ωB97M-V/C-PCM//B3LYP-D4 predicts that hydrolytic Si–O bond scission of Si(OH)3-OH by H3O⁺ in aqueous acid (microsolvated by 3 extra waters, 1 mol/L etchant, associative route) (remark: this method missed its lab check; probably too high, as the hydronium must stay beside the bond) has a G_rel of the reactant complex (RC) at 25 °C, with the infinitely separated reactants set to zero of 29.1 kJ mol⁻¹, a relative Gibbs energy of TS1 (Si-O bond forming and H transfer, 25 °C, separated reactants taken as zero) of 64.9 kJ mol⁻¹, a ΔG of the adduct intermediate with respect to the separate reactants at 25 °C of 60.1 kJ mol⁻¹, a G(TS2) − G(separated reactants) for Si–O bond breaking with H transfer at 25 °C of 63.8 kJ mol⁻¹ and a Gibbs free energy of the product complex relative to the separated reactants at 25 °C of 32.4 kJ mol⁻¹.
ωB97M-V/SMD//B3LYP-D4 predicts that aqueous Ga-O scission with H2O2 as the etching species (no O-O cleavage, Ga(OH)2(H2O)-OGa(OH)2(H2O) cluster for Ga2O3) (extra explicit waters: 3, etchant: 1 M, path: new group binds to the metal first) (remark: this method missed its lab check; includes the metal's uptake of water; the metal may hold too few waters; forms with a further bridge, which can be much lower, were left out) has a G_rel of the reactant complex (RC) at 25 °C, with the infinitely separated reactants set to zero of -0.2 kJ mol⁻¹, a ΔG(INT1) at 25 °C relative to separated reactants (scissile bond intact, incoming non-water ligand coordinated to the metal) of 18.8 kJ mol⁻¹, a second-intermediate free energy referenced to the free reactants (bond not yet broken, entering group other than water bonded to the metal, 25 °C) of 0.6 kJ mol⁻¹, a Gibbs free energy of TS3 (Ga-O bond cleavage) relative to the separated reactants at 25 °C of 34.2 kJ mol⁻¹ and a Gibbs free energy of the product complex relative to the separated reactants at 25 °C of 19.0 kJ mol⁻¹.
ωB97M-V/C-PCM//B3LYP-D4 predicts that the aqueous oxidation of the Si-H bond of Si(OSiH3)3-H (a cluster model of silicon's native oxide) by ClO⁻ (explicit solvation by 3 extra waters, 1 molar etchant, oxidation in more than one elementary step) (remark: this method missed its lab check) has a G_rel of the reactant complex (RC) at 25 °C, with the infinitely separated reactants set to zero of 43.4 kJ mol⁻¹, a relative Gibbs energy of TS1 (Si-O formation, 25 °C, separated reactants taken as zero) of 40.5 kJ mol⁻¹, a ΔG of the adduct intermediate with respect to the separate reactants at 25 °C of 26.9 kJ mol⁻¹, a Gibbs energy of the second transition state relative to the separated reactants (H-O forms, Si-H breaks and O-Cl breaks, 25 °C) of 68.8 kJ/mol and a Gibbs free energy of the product complex relative to the separated reactants at 25 °C of -409.3 kJ mol⁻¹.
PBE0-D3(BJ)/SMD//B3LYP-D4 gives the aqueous cleavage of the Ge-O bond of Ge(OH)3-OSi(OH)3 (a cluster model of SiGe's oxide) by H2O2 (keeping its O-O bond) (microsolvated by 3 extra waters, 1 mol/L etchant, associative route) (remark: this method missed its lab check) a G_rel of the reactant complex (RC) at 25 °C, with the infinitely separated reactants set to zero of 4.9 kJ mol⁻¹, a relative Gibbs energy of TS1 (Ge-O bond forming and H transfer, 25 °C, separated reactants taken as zero) of 46.7 kJ mol⁻¹, a free energy of intermediate 1 (adduct) at 25 °C with respect to the separated reactants of 44.9 kJ mol⁻¹, a Gibbs energy ΔG of transition state 2 (transfer of hydrogen) relative to the infinitely separated reactants at 25 °C of 44.9 kJ mol⁻¹, a free energy of intermediate 2 (an adduct) with respect to the isolated reactants at 25 °C of 45.4 kJ mol⁻¹ and a Gibbs free energy of TS3 (Ge-O bond cleavage) relative to the separated reactants at 25 °C of 53.6 kJ mol⁻¹.
ωB97M-V/SMD//B3LYP-D4 predicts that Si–O bond cleavage in the silicon oxynitride cluster model Si(OSiH3)2(NH2)-OSiH3 by OH⁻ in aqueous solution (microsolvated by 3 extra waters, 1 mol/L etchant, associative route) (remark: this method missed its lab check) has a G_rel of the reactant complex (RC) at 25 °C, with the infinitely separated reactants set to zero of 37.6 kJ mol⁻¹, a relative Gibbs energy of TS1 (Si-O formation, 25 °C, separated reactants taken as zero) of 44.8 kJ mol⁻¹, a ΔG of the adduct intermediate with respect to the separate reactants at 25 °C of -2.3 kJ mol⁻¹, a G(TS2) − G(separated reactants) for the Si–O bond-breaking step at 25 °C of 27.4 kJ mol⁻¹ and a Gibbs free energy of the product complex relative to the separated reactants at 25 °C of -25.0 kJ mol⁻¹.
r2SCAN-D4/SMD//B3LYP-D4 gives the reaction of Ge(OH)3-H with F⁻ in water that breaks the Ge–H bond (microsolvated by 3 extra waters, 1 mol/L etchant, associative route) (remark: this method missed its lab check) a G_rel of the reactant complex (RC) at 25 °C, with the infinitely separated reactants set to zero of 9.7 kJ mol⁻¹, a relative Gibbs energy of TS1 (Ge-F formation, 25 °C, separated reactants taken as zero) of 24.7 kJ mol⁻¹, a free energy of intermediate 1 (adduct) at 25 °C with respect to the separated reactants of 20.9 kJ mol⁻¹, a G(TS2) − G(separated reactants) for the Ge–H bond-breaking step at 25 °C of 124.0 kJ mol⁻¹, a Gibbs free energy of the second intermediate (bond cleaved, new group on the central atom) relative to the separated reactants at 25 °C of 113.1 kJ mol⁻¹ and a relative free energy of TS3 (2 H transfers, 25 °C, isolated reactants = 0) of 121.1 kJ mol⁻¹.
LC-ωPBE-D3(BJ)/SMD//B3LYP-D4 gives the aqueous cleavage of the Si-Ge bond of Si(OSiH3)(GeH3)2-GeH3 (a cluster model of SiGe under its native oxide) by water (3 further explicit waters, in pure water, direct path with no adduct) (remark: this method missed its lab check) a G_rel of the reactant complex (RC) at 25 °C, with the infinitely separated reactants set to zero of 24.5 kJ mol⁻¹, a TS1 Gibbs energy at 25 °C referenced to the separated reactants (silicon–oxygen bond formation, silicon–germanium bond cleavage and hydrogen transfer) of 94.0 kJ mol⁻¹, a relative Gibbs energy ΔG of the intermediate (bond cleaved, incoming group bound to the central atom, 25 °C, separated reactants as zero) of 82.9 kJ mol⁻¹, a ΔG(separated reactants → TS2) at 25 °C with 2 H transfers in TS2 of 83.5 kJ mol⁻¹ and a Gibbs free energy of the product complex relative to the separated reactants at 25 °C of -56.0 kJ mol⁻¹.
ωB97M-V/SMD//B3LYP-D4 gives the aqueous cleavage of the Si-O bond of SiH(OSiH3)2-OSiH3 (a cluster model of hydrogen silsesquioxane) by OH⁻ (3 further explicit waters, etchant at 1 mol/L, associative path) (remark: this method missed its lab check) a G_rel of the reactant complex (RC) at 25 °C, with the infinitely separated reactants set to zero of 37.8 kJ mol⁻¹, a relative Gibbs energy of TS1 (Si-O bond forming and H transfer, 25 °C, separated reactants taken as zero) of 38.7 kJ mol⁻¹, a ΔG of the adduct intermediate with respect to the separate reactants at 25 °C of 0.9 kJ mol⁻¹, a G(TS2) − G(separated reactants) for the Si–O bond-breaking step at 25 °C of 27.1 kJ mol⁻¹ and a Gibbs free energy of the product complex relative to the separated reactants at 25 °C of -9.6 kJ mol⁻¹.
ωB97M-V/SMD//B3LYP-D4 predicts that Si-Si bond scission by HF(aq) in Si(GeH3)2(OH)-SiH3 (a molecular model of SiGe) (microsolvated by 3 extra waters, 1 mol/L etchant, associative route) (remark: this method missed its lab check) has a G_rel of the reactant complex (RC) at 25 °C, with the infinitely separated reactants set to zero of 20.3 kJ mol⁻¹, a Gibbs free energy of the first transition state (Si-F bond formation and 2 H transfers) relative to the separated reactants at 25 °C of 60.2 kJ mol⁻¹, a ΔG of the adduct intermediate with respect to the separate reactants at 25 °C of 55.6 kJ mol⁻¹, a relative Gibbs energy of TS2 at 25 °C (Si-Si bond cleavage and 2 H transfers, separated reactants = 0) of 94.2 kJ mol⁻¹ and a Gibbs free energy of the product complex relative to the separated reactants at 25 °C of -89.8 kJ mol⁻¹.
LC-ωPBE-D3(BJ)/SMD//B3LYP-D4 gives Ga-O bond cleavage by H3PO4 in aqueous solution in Ga(OH)2(H2O)-OZn(OH)(H2O)2 (a cluster model for In, Ga, Zn or Sn oxides such as IGZO or ITO) (extra explicit waters: 3, etchant: 1 M, path: new group binds to the metal first) (remark: this method missed its lab check; includes the metal's uptake of water; the metal may hold too few waters; forms with a further bridge, which can be much lower, were left out) a G_rel of the reactant complex (RC) at 25 °C, with the infinitely separated reactants set to zero of -34.9 kJ mol⁻¹, a relative Gibbs energy of TS1 (Ga-O formation, 25 °C, separated reactants taken as zero) of -9.8 kJ mol⁻¹, an intermediate free energy referenced to the free reactants (bond not yet broken, entering group other than water bonded to the metal, 25 °C) of -53.7 kJ mol⁻¹, a G(TS2) − G(separated reactants) for the Ga–O bond-breaking step at 25 °C of -4.7 kJ mol⁻¹ and a Gibbs free energy of the product complex relative to the separated reactants at 25 °C of -51.4 kJ mol⁻¹.
PBE0-D3(BJ)/SMD//B3LYP-D4 predicts that the aqueous oxidation of the Si-Sn bond of SiH3-SnH3 (a cluster model of SiGeSn) by H2O2 (3 further explicit waters, etchant at 1 mol/L, multistep oxidation) (remark: this method missed its lab check) has a G_rel of the reactant complex (RC) at 25 °C, with the infinitely separated reactants set to zero of 29.2 kJ mol⁻¹, a TS1 Gibbs energy at 25 °C referenced to the separated reactants (silicon–oxygen bond formation, silicon–tin bond cleavage and hydrogen transfer) of 93.4 kJ mol⁻¹, a relative Gibbs energy ΔG of the intermediate (bond cleaved, incoming group bound to the central atom, 25 °C, separated reactants as zero) of 73.4 kJ mol⁻¹, a Gibbs energy of the second transition state relative to the separated reactants (Sn-O forms, O-O breaks and 2 H transfers, 25 °C) of 109.0 kJ/mol and a Gibbs free energy of the product complex relative to the separated reactants at 25 °C of -387.7 kJ mol⁻¹.
ωB97M-V/SMD//B3LYP-D4 gives the aqueous cleavage of the Si-O bond of Si(NHSiH3)2(OH)-OSiH3 (a cluster model of silicon oxynitride) by H3PO4 (3 further explicit waters, etchant at 1 mol/L, associative path) (remark: this method missed its lab check) a G_rel of the reactant complex (RC) at 25 °C, with the infinitely separated reactants set to zero of 20.3 kJ mol⁻¹, a relative Gibbs energy of TS1 (Si-O formation, 25 °C, separated reactants taken as zero) of 45.7 kJ mol⁻¹, a free energy of intermediate 1 (adduct) at 25 °C with respect to the separated reactants of 10.3 kJ mol⁻¹, a Gibbs energy ΔG of transition state 2 (transfer of hydrogen) relative to the infinitely separated reactants at 25 °C of 25.6 kJ mol⁻¹, a free energy of intermediate 2 (an adduct) with respect to the isolated reactants at 25 °C of 3.4 kJ mol⁻¹ and a Gibbs energy ΔG of transition state 3 (silicon–oxygen bond formation) at 25 °C with respect to the reactants at infinite separation of 42.1 kJ mol⁻¹.
ωB97M-V/C-PCM//B3LYP-D4 gives the aqueous wet-etch step in which water, with help from H3PO4, breaks the Si-O bond of the low-k OSG model Si(OSiH3)(CH3)2-OSiH3 (explicit solvation by 3 extra waters, 1 molar etchant, direct channel, not via an adduct) (remark: this method missed its lab check) a G_rel of the reactant complex (RC) at 25 °C, with the infinitely separated reactants set to zero of 30.0 kJ mol⁻¹, a free-energy barrier from the separated reactants for forming one Si–O bond and cleaving another Si–O bond with 4 hydrogen transfers at 25 °C of 112.9 kJ mol⁻¹ and a Gibbs free energy of the product complex relative to the separated reactants at 25 °C of 42.4 kJ mol⁻¹.
ωB97M-V/C-PCM//B3LYP-D4 gives the aqueous cleavage of the As-O bond of As(OH)2-OAs(OH)2 (a cluster model of the native oxide of a III-V compound of As) by acid hydrolysis with H3O⁺ (microsolvated by 3 extra waters, 1 mol/L etchant, associative route) (remark: this method missed its lab check; probably too high, as the hydronium must stay beside the bond) a G_rel of the reactant complex (RC) at 25 °C, with the infinitely separated reactants set to zero of 15.6 kJ mol⁻¹, a ΔG of the adduct intermediate with respect to the separate reactants at 25 °C of 67.0 kJ mol⁻¹ and a Gibbs free energy of the product complex relative to the separated reactants at 25 °C of 29.1 kJ mol⁻¹.
r2SCAN-D4/SMD//B3LYP-D4 gives the aqueous Si(OH)3-OSi(OH)3 + HF2⁻ reaction (Si–O cleavage, SiO2 cluster model) (1 further explicit water, etchant at 1 mol/L, associative path) (remark: this method missed its lab check; with so few waters the separated reactants lie too high, so the etchant seems too reactive) a G_rel of the reactant complex (RC) at 25 °C, with the infinitely separated reactants set to zero of -19.4 kJ mol⁻¹, a relative Gibbs energy of TS1 (Si-F formation, 25 °C, separated reactants taken as zero) of 23.2 kJ mol⁻¹, a ΔG of the adduct intermediate with respect to the separate reactants at 25 °C of 5.2 kJ mol⁻¹, a G(TS2) − G(separated reactants) for Si–O bond breaking with H transfer at 25 °C of 18.1 kJ mol⁻¹ and a Gibbs free energy of the product complex relative to the separated reactants at 25 °C of -15.1 kJ mol⁻¹.
PBE0-D3(BJ)/SMD//B3LYP-D4 predicts that the aqueous Si-Si cleavage reaction between HF and the Si(SiH3)2F-SiH3 cluster model of silicon (microsolvated by 3 extra waters, 1 mol/L etchant, associative route) (remark: this method missed its lab check) has a G_rel of the reactant complex (RC) at 25 °C, with the infinitely separated reactants set to zero of 30.7 kJ mol⁻¹, a ΔG of the adduct intermediate with respect to the separate reactants at 25 °C of 41.9 kJ mol⁻¹ and a Gibbs free energy of the product complex relative to the separated reactants at 25 °C of -43.6 kJ mol⁻¹.